[r²SCAN on HSE06 geometries] c-silicon, V_Si-B_Si pair, charge 0, spin 1/2, about Cs symmetry, nucleus: Si with 3 Si at 2.34 Å, with the most spin: net spin on the atom (in its Voronoi cell) = 0.521 electrons